Calculated properties

Formula; System; Method; Breaking Rh-C bond distance at the TS [angstrom]; Magnitude of the imaginary vibrational wavenumber at the saddle point, slab kept rigid [cm-1]; net adsorbate charge at the transition state from Bader analysis [e]; ZPE difference between transition state and initial state [eV]
the reaction RhCp(CO)2* → Rh(CO)2* + (Cp)* on Rh(211) precovered with 7.9 NH per nm²; 1.78 nm² cell; rev-vdW-DF2; 3.00; 58; -0.69; 0.00